Computed values

monoclinic Sb4Se3SI4 [Pm], -1% uniaxial strain along [100] | PBE+D3(BJ) | calculated min. direct gap: 1.377 eV
gamma-CuI, at 4 GPa | DFT (PBE) | static relative permittivity: 7.4; vs observed: CuI (F-43m) at ambient pressure: static permittivity = 6.5
PbSrZr2O6 [Cm] | DFT (PBEsol) (remark: doubtful: it includes the strain energy of another functional's geometry) | enthalpy of formation: -2.95 eV per atom
NbWSe4, free-standing 2D crystal, +0.5% biaxial strain in its plane | DFT (PBEsol) | mean density of states in a window of roughly ±0.2 eV centred on EF: 0.572 states/eV per atom | strain energy per atom: 0.391 meV per atom | average in-plane stress σ2D (+ tensile, − compressive): 0.610 N/m
Co3Ag [Pmmm] | MACE-MPA-0 (machine-learned potential) | lowest zone-centre optic mode frequency (negative when imaginary): 108.4 cm-1
rhombohedral In3GaSbAs3 [R3m] | DFT (PBE) | volumetric mass density: 5.311 g cm⁻³ | mean distance to the closest neighbouring atom: 2.634 Å | a: 4.381 Å | c lattice constant: 42.91 Å | average distance from the Sb site to its 4 nearest neighbors: 2.732 Å
MgZn2O3 [Cm] | LAK | harmonic mean of the directional hole effective masses: 0.856 mₑ
tetragonal GeSi5N8 [I-4], -0.75% uniaxial strain along [110] | DFT-LDA (remark: doubtful) | me*: 0.62 mₑ